DFT results

Q: What does DFT-r2SCAN give for trigonal AlBaSiH (P3m1)?
A: The density is 3.78 g/cm³, the energy above competing phases is -75 meV/atom and the cohesive energy is 3.70 eV/atom.

Measurements on ZrCs2O3 (Cmcm) find a density of 5.2 g/cm³ (orthorhombic, theoretical (X-ray) density).
Q: What does r2SCAN+rVV10 give for orthorhombic ZrCs2O3 (Cmcm)?
A: The density is 5.27 g/cm³, the energy above competing phases is -82 meV/atom and the cohesive energy is 5.41 eV/atom.

Q: What does r2SCAN+rVV10 give for CsHgScS3 (Cmcm)?
A: The density is 5.00 g/cm³, the energy above competing phases is 69 meV/atom and the cohesive energy is 3.89 eV/atom.

Q: What does DFT-r2SCAN give for tetragonal KIO2F2 (P-4)?
A: The density is 3.65 g/cm³ and the cohesive energy is 3.13 eV/atom.